DFT results

## Hf3Ge2 in P4/mbm, (100) surface, 7.1 Å film
DFT (r2SCAN) results
remark: doubtful: it includes the strain energy of another functional's geometry
surface formation energy: 2.31 J/m2